First-principles data

Mg2HgCdSe4 (magnesium mercury cadmium selenide) in I-42m, gap: HSE06, wavelength: 589, thickness: 500; r2SCAN with spin-orbit coupling, by independent particles and with the shift to HSE06's gap, where absorption reaches 1 per μm; threshold energy hν for an absorption coefficient of 1 per μm including the spin-orbit interaction 1.95 eV